Simulation summary

- AgIn₅O₈ (space group F4̄3m, #216): r²SCAN number of 4d electrons per silver atom in filled states 9.6, occupied Ag 4d band centre relative to EF -1.35 eV, number of 5s electrons per indium atom in filled states 0.6, occupied In 5s band centre relative to EF -5.98 eV, number of 5p electrons per indium atom in filled states 0.7, occupied In 5p band centre relative to EF -4.28 eV